According to r2SCAN on HSE06 geometries, Ba on Hf's site next to W on Hf's site in monoclinic HfO2 [P21/c] (charge -2, spin 1, about C1 symmetry) has a total spin population on the Ba atoms of 0.00 electrons, a total spin population on the Hf atoms of 0.10 electrons, a total spin population on the O atoms of 0.47 electrons and a total spin population on the W atoms of 1.42 electrons.